At the LDA level, monoclinic Al₂B₃N₂P₃ (space group Cm) shows a formation energy per atom of -0.52 eV per atom.
At the LAK level, orthorhombic MgY₂NiAu (space group Cmmm) (remark: doubtful: it includes the strain energy of another functional's geometry) shows a formation energy per atom of -0.49 eV per atom.
At the PBE level, CrNbTe2O10 (space group P4) (remark: doubtful: it includes the strain energy of another functional's geometry) shows a formation energy per atom of -1.43 eV per atom.
At the PBE level, cubic V₃NiAl₂B (space group Fd3̄m) shows a formation energy per atom of -0.43 eV per atom.
At the PBEsol level, cubic ScGaN₂ (space group Fd3̄m) shows a formation energy per atom of -1.10 eV per atom.
According to r2SCAN, rhombohedral Al₄NAsSb₂ (space group R3m) (remark: doubtful: it includes the strain energy of another functional's geometry) has a formation energy per atom of -0.21 eV per atom.
Measurements on RuS2 (Pa-3) find a formation enthalpy of -0.679 eV/atom (298 K). At the LDA level, trigonal ruthenium(IV) sulfide (space group P3̄m1) shows a formation energy per atom of -0.40 eV per atom.
According to LAK, monoclinic Ge₄InBi₃Te₁₀ (space group Pm) (remark: doubtful: it includes the strain energy of another functional's geometry) has a formation energy per atom of -0.05 eV per atom.
According to PBEsol, Pb3Sn2ZnSe6 (space group P4mm) has a formation energy per atom of -0.44 eV per atom.
At the PET-OMat-S (machine-learned potential) level, orthorhombic In₂Al₂AsSb₃ (space group Pmm2) shows a formation energy per atom of -0.16 eV per atom.
According to PBEsol, tetragonal Ca₂ScSbO₆ (space group I4/m) has a formation energy per atom of -2.78 eV per atom.
Experiment gives CoSi (P213) a formation enthalpy of -100.8 kJ/mol (298 K). At the r2SCAN level, CsCl-type cobalt monosilicide (space group Pm3̄m) shows a formation energy per atom of -0.32 eV per atom.